Simulation summary

According to r2SCAN, Au3GaTe4 [I-42m, tetragonal] has a calculated E_gap of 0.00 eV. According to PBEsol, Ag2HgPbS2Te2 [Aem2] has a calculated E_gap of 0.00 eV. At the r2SCAN level, V2MnGa [Ama2, orthorhombic] shows a calculated E_gap of 0.00 eV. At the HSE12s level, hematite (Fe2O3) shows a calculated E_gap of 3.35 eV. As measured, it has a band gap of 2.1 eV (300 K). At the v2-sregTM level, Cd3CaO4 [Cmmm, orthorhombic] shows a calculated E_gap of 0.42 eV. At the HSE06@PBE level, AlTe [C2/m] shows a calculated E_gap of 2.08 eV. At the HSE06 level, NbMo4Co [F-43m, cubic] (remark: not the ground state) shows a calculated E_gap of 0.00 eV. At the HSE06 level, NaCaLuH6 [P-6, hexagonal] shows a calculated E_gap of 4.24 eV. At the PBEsol level, Fe3Co2 [I4/mmm, tetragonal] shows a calculated E_gap of 0.00 eV. According to HSE06, Mg6Rh2Pt [P-3m1] has a calculated E_gap of 0.00 eV. According to optB88-vdW, LuPt3Ge [P4mm] has a calculated E_gap of 0.00 eV. At the r2SCAN+SOC level, Ca3In2As4 [C2/m, monoclinic] shows a calculated E_gap of 0.62 eV.